Ba2 In1 Nb1 O6 (space group P4/mmm), +1% biaxial strain in the (001) plane by r²SCAN (remark: doubtful) → directionally averaged hole effective mass (harmonic mean) 0.642 m_0
Mg1 Ni2 O3 (space group P$\bar{3}$m1) by r²SCAN → directionally averaged hole effective mass (harmonic mean) 1.307 m_0, maximum spin magnetic moment on a single atom 1.666 μB
C7 Ge1 (space group P$\bar{4}$3m), +1% biaxial strain in the (001) plane, other dimensions held by r²SCAN → directionally averaged hole effective mass (harmonic mean) 0.327 m_0, strain energy per atom 3.740 meV per atom, avg. in-plane stress (+ = tension) 8.225 GPa
Cs2SnBrI5 (space group I4mm) by GGA-PBE (remark: doubtful) → directionally averaged hole effective mass (harmonic mean) 0.974 m_0
Ba2 Bi1 O6 Ta1 (space group R$\bar{3}$) by optB88-vdW (remark: doubtful) → directionally averaged hole effective mass (harmonic mean) 0.437 m_0
Cd2AgBiO4 (space group Pmc21) by GGA-PBE → directionally averaged hole effective mass (harmonic mean) 2.530 m_0
Ca3 Mn2 O7 (space group Cmcm), -2.4% biaxial strain in the (001) plane by GGA-PBEsol (remark: doubtful: the gap is so narrow that the bands may be inverted) → directionally averaged hole effective mass (harmonic mean) 2.257 m_0
Bi1 F1 O2 Sr1, nanosheet by LAK → directionally averaged hole effective mass (harmonic mean) 0.523 m_0
ordered CdSe$_{0.25}$Te$_{0.75}$ (space group P$\bar{4}$m2), on the lattice of Hg4SeTe3 by GGA-PBEsol → directionally averaged hole effective mass (harmonic mean) 0.123 m_0, Hill shear modulus 14.59 GPa, VRH Young's modulus 39.11 GPa, elastic stiffness constant C$_{11}$ 65.16 GPa, elastic stiffness constant C$_{12}$ 23.69 GPa
SnPt2S6 (space group P-31m), +1% biaxial strain in the (0001) plane by DFT-LDA → directionally averaged hole effective mass (harmonic mean) 0.674 m_0
ordered W$_{0.5}$Mo$_{0.5}$Te$_2$ (space group Pmmn), -0.75% uniaxial strain along [001] by GGA-PBE (remark: doubtful) → directionally averaged hole effective mass (harmonic mean) 0.642 m_0
gamma-TaNO, +0.8% biaxial strain in the (001) plane by r²SCAN (remark: doubtful) → directionally averaged hole effective mass (harmonic mean) 1.222 m_0
ordered Cd$_{0.5}$Zn$_{0.5}$Ga$_2$O$_4$ (space group F$\bar{4}$3m), -2.4% uniaxial strain along [110] by GGA-PBEsol (remark: doubtful) → directionally averaged hole effective mass (harmonic mean) 1.871 m_0
Al3 As2 B1 P2 (space group Pmm2) by revPBE+D3 → directionally averaged hole effective mass (harmonic mean) 0.295 m_0
Ge1 Hf1 O8 Si2 (space group P$\bar{1}$) by LDA+U → directionally averaged hole effective mass (harmonic mean) 1.523 m_0
ordered Al$_{0.5}$Ga$_{0.5}$N (space group P3m1) by optB86b-vdW → directionally averaged hole effective mass (harmonic mean) 0.658 m_0